Simulation summary

| Compound | Symmetry | Theory | Average distance d_avg from In to the 4 nearest atoms [Å] | Average distance d_avg from Al to the 4 nearest atoms [Å] |
|---|---|---|---|---|
| Ga2In3AlAs2P4 | C2 | DFT-HSE06 | 2.571 | 2.418 |